Simulation summary

## Ca2O8Sn3 (P63mc, #186)
DFT (r2SCAN) results
bulk modulus B: 115 GPa

## GaIr2La2 (Immm, #71)
DFT (r2SCAN) results
bulk modulus B: 108 GPa

## NbPdV (P-1, #2)
DFT (r2SCAN) results
bulk modulus B: 195 GPa

## In5Ti2Zr (I4/mmm, #139)
DFT (r2SCAN) results
bulk modulus B: 92 GPa

## Fe2MgO6Sb (P1, #1)
r2SCAN+U results
bulk modulus B: 174 GPa

## MnO12S3Ti (R3c, #161)
r2SCAN+U results
bulk modulus B: 57 GPa

## CoCuInTi (F-43m, #216)
DFT (r2SCAN) results
bulk modulus B: 137 GPa

## Y2InSn (Amm2)
DFT (r2SCAN) results
bulk modulus B: 67 GPa

## Cr4MgMnSe8 (F-43m, #216)
DFT (r2SCAN) results
bulk modulus B: 73 GPa

## AgC2O2 (P21/c, #14)
r2SCAN+rVV10 results
bulk modulus B: 43 GPa

## Co3Ir (Pmm2, #25)
DFT (r2SCAN) results
bulk modulus B: 228 GPa

## Cr3NiRh4 (I4/mmm, #139)
DFT (r2SCAN) results
bulk modulus B: 195 GPa

## Cl18In2Nb6V (R-3, #148)
r2SCAN+U results
bulk modulus B: 32 GPa

## AgHfPdZr (P4mm, #99)
DFT (r2SCAN) results
bulk modulus B: 130 GPa

## Ba4Ga2Zn3 (C2/m, #12)
DFT (r2SCAN) results
bulk modulus B: 25 GPa

## BiFe2MgO6 (R3, #146)
r2SCAN+U results
bulk modulus B: 160 GPa

## B2Mn6Si (Immm, #71)
DFT (r2SCAN) results
bulk modulus B: 146 GPa

## Al8Au3Ca3 (C2/m, #12)
DFT (r2SCAN) results
bulk modulus B: 80 GPa

## Ca2GeP2 (P21/c, #14)
DFT (r2SCAN) results
bulk modulus B: 52 GPa

## AuPt6Rh (P4/mmm, #123)
DFT (r2SCAN) results
bulk modulus B: 246 GPa

## AsLaNbO (P4/nmm, #129)
DFT (r2SCAN) results
bulk modulus B: 97 GPa

## triiron boride (Cmcm, #63)
DFT (r2SCAN) results
bulk modulus B: 213 GPa

## AsNbO5 (P4/n, #85)
DFT (r2SCAN) results
bulk modulus B: 59 GPa

## O8SrTiV2 (C2/m, #12)
DFT (r2SCAN) results
bulk modulus B: 62 GPa

## AlAuCuSc (F-43m, #216)
DFT (r2SCAN) results
bulk modulus B: 125 GPa

## AlAuScZn (F-43m, #216)
DFT (r2SCAN) results
bulk modulus B: 114 GPa

## As2BaRh3 (C2/m, #12)
DFT (r2SCAN) results
bulk modulus B: 90 GPa

## AuPdZr2 (Pmc21, #26)
DFT (r2SCAN) results
bulk modulus B: 143 GPa

## B2MgO5Sr (P21/c, #14)
DFT (r2SCAN) results
bulk modulus B: 89 GPa

## Ti3VS6 (R-3)
DFT (r2SCAN) results
bulk modulus B: 69 GPa

## CCo2MgRu (P4/mmm, #123)
DFT (r2SCAN) results
bulk modulus B: 181 GPa

## Al2ScY6 (C2/m, #12)
DFT (r2SCAN) results
bulk modulus B: 49 GPa